the Σ5 (310)[001] symmetric tilt grain boundary in bcc Mo, pulled along its normal at 0 K with the lateral lattice held, 52-site bicrystal 5.2 Å across at its narrowest with boundaries 13 Å apart, 520 eV cutoff, strain counted from the clean bicrystal's length, tension positive | PBEsol | tensile stress at 0% strain -0.3 GPa | tensile stress at 3% strain 11.1 GPa | tensile stress at 6% strain 20.3 GPa | tensile stress at 9% strain 27.3 GPa | tensile stress at 10.5% strain 30.1 GPa | tensile stress at 11.25% strain 31.3 GPa
SiO2 on the {0001} faces of 4H-SiC, O atom (bonded to 2 Si at 1.65 to 1.69 Å with an angle of 144°; 1.1 Å from the defect's centre; 0.4 Å into the 4H-SiC from the interface at the Si face (0001) of 4H-SiC) at a C vacancy (charge 0; 1.3 Å into the 4H-SiC from the interface at the Si face (0001) of 4H-SiC) in a stack | HSE06 ΔSCF (remark: atoms' shifts narrowly missed their lab check; one small model of the interface; atoms move off their sites; includes this model's interface dipole) | core-level shift (CLS) of O 1s from its mean binding energy inside the pristine (defect-free) amorphous SiO2 -0.84 eV
HZO (HfZrO4) [No. 7], complex of Al substituting for Zr and C substituting for O (Al_Zr–C_O), polar orthorhombic phase, Hf and Zr in alternate (001) planes, charge 0, spin 1/2, on the O site with 1 Hf and 2 Zr at a mean 2.11 Å, about C1 symmetry, nucleus: Hf with 7 O at 2.03 to 2.84 Å and 1 C at 2.31 Å, 2.31 Å from the atom with the most spin | HSE06 (remark: the isotropic part lacks core polarization) | ¹⁷⁷Hf Fermi contact hyperfine interaction -27.0 MHz | axial part (A∥ − A_iso)/2 of the ¹⁷⁷Hf hyperfine tensor 0.50 MHz
hexagonal La2O3 [P-3m1], Cu on La's site, charge -1, spin 1/2, about Cs symmetry, nucleus: Cu with 4 O at 1.93 to 2.12 Å and 2 La at 3.20 Å, part of the defect and with the most spin | DD-PBE0 on HSE06 geometries | spin-up minus spin-down electron count in the atom's Voronoi cell 0.658 electrons
[TaO(C2H3O2)2(OH)2(H2O)]⁻ anion in water, distorted octahedral, singlet, ligand bound by 2 carboxyl O; ligand, in any protonation state: acetate | B3LYP-D4/C-PCM with no outer waters | highest vibrational wavenumber in the harmonic approximation 3806 cm-1
atomic I adsorbed on Si-terminated tetragonal WSi2(112) precovered with 4.8 CH3 per nm², 1.24 nm² cell | rev-vdW-DF2 (remark: this method missed its lab check on clean surfaces; the surface itself rearranges) | binding energy to the surface (negative if bound) -1.73 eV | shift in adsorption energy vs. the clean surface (positive if weaker) 1.02 eV
ScF3 in its bulk form [Pm-3m], etch reaction ScF3(s) + 3 HNMe2(g) → Sc(NMe2)3(g) + 3 HF(g) | RPBE//r2SCAN+rVV10 (remark: only r2SCAN+rVV10 has a lab check's verdict) | overall reaction energy, normalised to the number of atoms removed 6.75 eV
hydrogen-terminated germanium (111) with one hydrogen atom on every surface atom, gain peak (mostly the antisymmetric N-C stretch of CH3 bonded to N) in the infrared difference spectrum (after less before, reacting groups only, field normal to the surface, 20 cm-1 line width) of the step Ge-H* + Hf(NMe2)4 → Ge-Hf(NMe2)3* + HNMe2, 1.2 nm² cell | r2SCAN+rVV10 (remark: not checked against measurements; the product may have lower forms) | IR intensity gain per cell, expressed as a single line of equal peak height 11 km/mol